Calculated properties

According to r2SCAN+rVV10, the band of the Si-O stretch of OH bonded to Hf and Si (mixed with the motion of the slab's own bonds; bend of OH bonded to Si; 2 modes per cell) at the reacting site after the step O-HfCl3* + N2H4 → O-HfCl2(NHNH2)* + HCl (earlier: HfCl4 binds at O-H and loses Cl as HCl) on α-cristobalite SiO2(101) with 4.9 single silanols per nm² (1.6 nm² cell) (remark: such values missed their lab check in r2SCAN+rVV10; the product may have lower forms; less sure, as it couples to atoms that were held) has an intensity-weighted mean harmonic frequency of 834 cm⁻¹.